crystal, system, theory, remark, min. Hf-O bond distance [Å], length of the longest hafnium–oxygen bond [Å], Hf–N bond length to the adsorbate [Å]
bare monoclinic HfO2(001), "surface Hf atom (bonded to 5 O, and to N of the adsorbate; 0.9 Å below the adsorbate-free surface's top heavy atom) beside intact adsorbed N2, coverage 0.95 per nm²", r²SCAN+rVV10, "the surface is metastable, as it has a lower form", 1.96, 2.27, 2.53